rock-salt lead sulfide, arsenic-for-lead substitution (As_Pb) / DD-RSH-CAM (remark: this method missed its lab check) / maximum stable charge state 1 e / lowest thermodynamically stable charge state 0.00 e
Ta substituting for Ru at the Σ3 (111)[1-10] symmetric tilt grain boundary in RuAl with the CsCl structure, solute on the Ru site 1.2 Å away from the interface plane, boundary area of 0.62 nm² per solute atom / DFT (r2SCAN) (remark: not checked against measurements) / segregation energy E_seg (zero: solute substituting in bulk RuAl, negative: bound) -0.45 eV
amorphous SrTiO3 network, reaction Ti-O + NH3 → Ti-NH2 + H-O of one molecule with one Ti-O bond, at a representative 1.78 Å Ti–O bond, attacked Ti coordinated by 4 O, leaving O by 1 Ti and 3 Sr at 99°, 108° and 133° to the bond / rev-vdW-DF2 on r2SCAN+rVV10 geometries (remark: barely checked against measurements; a learned potential made the glass; other bonds change too; probably about 0.2 eV too low, to judge by coupled cluster on molecules; the search is unsure in glasses with a metal; includes the molecule's move from another atom, where it may react more easily; the attacked bond doesn't fully break) / barrier height from the molecule's lowest-energy configuration adjacent to the bond 1.54 eV
dimerized Si0.5Ge0.5(100) with OH at the Si end and H at the Ge end of each dimer, on alternating sides of the row, etch step (*Ge)(*GeH)(*Si)Si(OH) + HBr(g) → (*Ge)(*Si)SiBr(OH) + *GeH2 (HBr breaking the Si-Ge dimer bond), reactant geometry at Si: r(Si–O) = 1.66, r(Si–Si) = 2.36, r(Si–Ge) = 2.40 and 2.46 Å, scissile bond 2.46 Å, A_cell = 1.22 nm² / HSE06-D3(BJ)//r2SCAN+rVV10 (remark: not checked against measurements; one random arrangement of the alloy) / energy of adsorption before reaction (negative = favourable) -0.50 eV / energy change on forming the product from the separated reactants -1.12 eV